| Compound | Space group | Case | Functional | Remark | Result |
|---|---|---|---|---|---|
| beta-Si3N4 | P63/m | Hf on Si's site, in its lowest form at each charge | DD-r2SCAN | the supercell may bias an open shell's anisotropy; not checked against measurements | strain derivative of the defect formation energy, dE_f/dε, for biaxial tension in the (001) plane, q = -1, EF at the VBM -280 meV/%; strain derivative of the defect formation energy for uniaxial stress along [100] (tensile strain positive), charge state -1, EF at the VBM, minimum over defect orientations -173 meV/%; upper limit over orientations of the formation energy vs. tensile strain slope, uniaxial stress along [100], charge -1, Fermi energy at the valence band edge -26 meV/% |
| HfSiO4 | I41/amd | Ti on Hf's site, in its lowest form at each charge | DD-r2SCAN | the supercell may bias an open shell's anisotropy; not checked against measurements | strain derivative of the defect formation energy, dE_f/dε, for biaxial tension in the (001) plane, q = -2, EF at the VBM -102 meV/%; strain derivative of the defect formation energy for uniaxial stress along [100] (tensile strain positive), charge state -2, EF at the VBM, minimum over defect orientations -65 meV/%; upper limit over orientations of the formation energy vs. tensile strain slope, uniaxial stress along [100], charge -2, Fermi energy at the valence band edge -32 meV/% |
| monoclinic gallium sesquioxide | - | Pd-for-Ga substitution, lowest formation energy configuration for each q | DD-r2SCAN | the supercell may bias an open shell's anisotropy; not checked against measurements | strain derivative of the defect formation energy, dE_f/dε, for biaxial tension in the (001) plane, q = -1, EF at the VBM -176 meV/%; strain derivative of the defect formation energy under uniaxial tension along [100], charge state -1, Fermi level at the VBM -36 meV/% |
| α-aluminum(III) oxide | R-3c | Cd-for-Al substitution, lowest formation energy configuration for each q | DD-r2SCAN | the supercell may bias an open shell's anisotropy; not checked against measurements | strain derivative of the defect formation energy, dE_f/dε, for biaxial tension in the (001) plane, q = +1, EF at the VBM -215 meV/%; strain derivative of the defect formation energy under uniaxial tension along [100], charge state +1, Fermi level at the VBM -76 meV/% |
| baddeleyite (zirconium(IV) oxide) | - | S-for-O substitution, lowest formation energy configuration for each q | HSE06 | the supercell may bias an open shell's anisotropy; not checked against measurements | strain derivative of the defect formation energy, dE_f/dε, for biaxial tension in the (001) plane, q = -1, EF at the VBM -324 meV/%; strain derivative of the defect formation energy under uniaxial tension along [100], charge state -1, Fermi level at the VBM -52 meV/% |
| baddeleyite-type hafnium(IV) oxide | - | Te-for-O substitution, lowest formation energy configuration for each q | r²SCAN | the supercell may bias an open shell's anisotropy; not checked against measurements | strain derivative of the defect formation energy, dE_f/dε, for biaxial tension in the (001) plane, q = -1, EF at the VBM -487 meV/%; strain derivative of the defect formation energy under uniaxial tension along [100], charge state -1, Fermi level at the VBM -134 meV/% |
| sinoite (disilicon dinitride oxide) | - | Ti-for-Si substitution, lowest formation energy configuration for each q | HSE06 | the supercell may bias an open shell's anisotropy; not checked against measurements | strain derivative of the defect formation energy, dE_f/dε, for biaxial tension in the (001) plane, q = -1, EF at the VBM -224 meV/%; strain derivative of the defect formation energy under uniaxial tension along [100], charge state -1, Fermi level at the VBM -128 meV/% |
| rutile tin(IV) oxide | P4_2/mnm | Mg-for-Sn substitution, lowest formation energy configuration for each q | DD-r2SCAN | the supercell may bias an open shell's anisotropy; not checked against measurements | strain derivative of the defect formation energy, dE_f/dε, for biaxial tension in the (001) plane, q = -1, EF at the VBM -62 meV/%; strain derivative of the defect formation energy under uniaxial tension along [100], charge state -1, Fermi level at the VBM -12 meV/% |
| InGaZnO4 (indium gallium zinc oxide) | P2/m | F interstitial, cation-ordered structure, lowest-energy configuration for each charge state | HSE06 | the supercell may bias an open shell's anisotropy; not checked against measurements | dE_f/dε for biaxial strain in the (001) plane, tension positive, q = 0 -172 meV/%; dE_f/dε (uniaxial stress ∥ [100], tensile ε > 0, q = 0) -45 meV/% |
| MgO | Fm-3m | Pb on Mg's site, in its lowest form at each charge | DD-r2SCAN | the supercell may bias an open shell's anisotropy; not checked against measurements | strain derivative of the defect formation energy, dE_f/dε, for biaxial tension in the (001) plane, q = +1, EF at the VBM -240 meV/%; strain derivative of the defect formation energy under uniaxial tension along [110], charge state +1, Fermi level at the VBM -113 meV/% |
| c-diindium trioxide | - | Mg-for-In substitution adjacent to a missing O atom, lowest formation energy configuration for each q | HSEsol | the supercell may bias an open shell's anisotropy; not checked against measurements | lowest (most negative or least positive) strain derivative of the formation energy among defect orientations, (001) biaxial tension, charge state +2, Fermi level at the valence band maximum -17 meV/%; largest (most positive) strain derivative of the formation energy among defect orientations, (001) biaxial tension, charge state +2, Fermi level at the valence band maximum 77 meV/%; strain derivative of the defect formation energy for uniaxial stress along [110] (tensile strain positive), charge state +2, EF at the VBM, minimum over defect orientations -28 meV/%; upper limit over orientations of the formation energy vs. tensile strain slope, uniaxial stress along [110], charge +2, Fermi energy at the valence band edge 58 meV/% |
| hexagonal lanthanum sesquioxide | P-3m1 | Ge-for-La substitution adjacent to a missing La atom, lowest formation energy configuration for each q | HSE06 | not checked against measurements | strain derivative of the defect formation energy, dE_f/dε, for biaxial tension in the (001) plane, q = -2, EF at the VBM 128 meV/%; strain derivative of the defect formation energy for uniaxial stress along [100] (tensile strain positive), charge state -2, EF at the VBM, minimum over defect orientations 6 meV/%; upper limit over orientations of the formation energy vs. tensile strain slope, uniaxial stress along [100], charge -2, Fermi energy at the valence band edge 29 meV/% |
| rutile germanium(IV) oxide | - | Mn-for-Ge substitution, lowest formation energy configuration for each q | DD-r2SCAN | the supercell may bias an open shell's anisotropy; not checked against measurements | dE_f/dε for biaxial strain in the (001) plane, tension positive, q = 0 9 meV/%; dE_f/dε (uniaxial stress ∥ [100], tensile ε > 0, q = 0) 2 meV/% |
| cubic yttrium sesquioxide | Ia-3 | N-for-O substitution adjacent to a missing Y atom, lowest formation energy configuration for each q | r²SCAN | the supercell may bias an open shell's anisotropy; not checked against measurements | lowest (most negative or least positive) strain derivative of the formation energy among defect orientations, (001) biaxial tension, charge state +1, Fermi level at the valence band maximum -33 meV/%; largest (most positive) strain derivative of the formation energy among defect orientations, (001) biaxial tension, charge state +1, Fermi level at the valence band maximum 66 meV/%; strain derivative of the defect formation energy for uniaxial stress along [110] (tensile strain positive), charge state +1, EF at the VBM, minimum over defect orientations -21 meV/%; upper limit over orientations of the formation energy vs. tensile strain slope, uniaxial stress along [110], charge +1, Fermi energy at the valence band edge 74 meV/% |
| alpha-quartz silicon(IV) oxide | P3_221 | Pt-for-Si substitution, lowest formation energy configuration for each q | DD-r2SCAN | the spin is unsure; the supercell may bias an open shell's anisotropy; not checked against measurements | strain derivative of the defect formation energy, dE_f/dε, for biaxial tension in the (001) plane, q = +1, EF at the VBM 75 meV/%; strain derivative of the defect formation energy for uniaxial stress along [100] (tensile strain positive), charge state +1, EF at the VBM, minimum over defect orientations -6 meV/%; upper limit over orientations of the formation energy vs. tensile strain slope, uniaxial stress along [100], charge +1, Fermi energy at the valence band edge 53 meV/% |
| anatase titanium(IV) oxide | I4_1/amd | vanadium-for-Ti substitution, lowest formation energy configuration for each q | r²SCAN | the supercell may bias an open shell's anisotropy; not checked against measurements | dE_f/dε for biaxial strain in the (001) plane, tension positive, q = 0 7 meV/%; minimum ∂E_form/∂ε over orientations, uniaxial tension along [100] with lateral relaxation, charge state 0 -17 meV/%; strain derivative of the defect formation energy for uniaxial stress along [100] (tensile strain positive), charge state 0, maximum over defect orientations 23 meV/% |